DFT results

Rh (space group Fm-3m, cubic), cleavage along a (111) plane doped with La at Rh sites, 4.0 La per nm² or 1 per 4 primitive cells of the plane, neutral cell, cut between atomic planes 2.19 Å apart by PBEsol on rescaled r2SCAN geometries (remark: not checked against measurements; may be of another magnetic state) => relaxed work of separation (both faces together) 2.92 J/m²